| formula | symmetry | system | functional | ground-state Bader charge of Hf [e] | change in Hf Bader charge relative to the perfect crystal [e] |
|---|---|---|---|---|---|
| monoclinic HfO2 | P21/c | interstitial rhodium atom (Rh_i), charge -1, atom: Hf with 7 O at 2.10 to 2.30 Å and 1 Rh at 2.71 Å, 2.7 Å from the defect | r2SCAN | 2.53 | -0.12 |